gaseous Sb(SiMe3), name: (trimethylsilyl)antimony
functional: ωB97M-V without VV10//ωB97X-D3(BJ)
total dipole moment: 1.38 D

S + Ge system (two neutral atoms in free space), lowest electronic state located, positive if the negative end points away from Ge
functional: scalar-relativistic r2SCAN
dipole at 0.2 Å internuclear separation: -0.03 D
dipole at 0.25 Å internuclear separation: -0.69 D
dipole at 0.3 Å internuclear separation: -6.05 D
dipole at 0.35 Å internuclear separation: -3.28 D
dipole at 0.4 Å internuclear separation: -2.33 D
dipole at 0.45 Å internuclear separation: -2.92 D

gaseous CH2NHMe, name: methylaminomethyl radical
functional: ωB97M-V without VV10//ωB97X-D3(BJ)
total dipole moment: 1.28 D

Al + Tc system (two neutral atoms in free space), lowest electronic state located, positive if the negative end points away from Tc
functional: scalar-relativistic r2SCAN
dipole at 0.5 Å internuclear separation: 4.61 D
dipole at 0.6 Å internuclear separation: 5.13 D
dipole at 0.7 Å internuclear separation: 3.23 D
dipole at 0.8 Å internuclear separation: 1.94 D
dipole at 0.9 Å internuclear separation: 0.88 D
dipole at 1 Å internuclear separation: 0.74 D

gaseous Se(OH)
functional: PBE0-D3(BJ)
permanent dipole moment: 1.38 D
highest occupied molecular orbital (HOMO) energy: -6.61 eV
theoretical HOMO/LUMO gap, ΔE_H-L: 2.92 eV
E_ZPVE: 33.9 kJ/mol
S°(298 K): 252 J/(mol K)
ω of the strongest IR band (harmonic): 3846 1/cm

gaseous GaCl2(OAc)
functional: PBE0-D3(BJ)
permanent dipole moment: 3.94 D
highest occupied molecular orbital (HOMO) energy: -9.13 eV
theoretical HOMO/LUMO gap, ΔE_H-L: 8.04 eV
E_ZPVE: 143.2 kJ/mol
S°(298 K): 410 J/(mol K)
ω of the strongest IR band (harmonic): 1541 1/cm

gaseous TeMe
functional: PBE0-D3(BJ)
remark: spin-orbit coupling is treated only roughly
permanent dipole moment: 1.29 D
highest occupied molecular orbital (HOMO) energy: -5.91 eV
theoretical HOMO/LUMO gap, ΔE_H-L: 2.19 eV
E_ZPVE: 91.1 kJ/mol
S°(298 K): 263 J/(mol K)
ω of the strongest IR band (harmonic): 441 1/cm

an isolated pair of neutral Al and Cu atoms, lowest electronic state found, positive if the Cu end is positive
functional: scalar-relativistic r2SCAN
dipole at 0.5 Å internuclear separation: 1.49 D
dipole at 0.6 Å internuclear separation: 2.11 D
dipole at 0.7 Å internuclear separation: -0.53 D
dipole at 0.8 Å internuclear separation: 0.49 D
dipole at 0.9 Å internuclear separation: 0.95 D
dipole at 1 Å internuclear separation: 0.86 D

gaseous Ir(CH2CHCH2)(SiH2Cl)Cl(CO)3
functional: ωB97X-D3(BJ)
permanent dipole moment: 3.98 D

gaseous TiI4
functional: PBE0-D3(BJ)
permanent electric dipole moment: 0.00 D
highest occupied molecular orbital energy: -7.77 eV
theoretical energy gap between the HOMO and LUMO: 4.16 eV
zero-point energy, E_ZPE: 8.7 kJ/mol
S°(298 K): 411 J/(mol K)

gaseous Hf(CH3O)I3
functional: ωB97X-D3(BJ)
permanent dipole moment: 3.20 D

gaseous AsH3, name: arsine
functional: ωB97M-V without VV10//ωB97X-D3(BJ)
total dipole moment: 0.17 D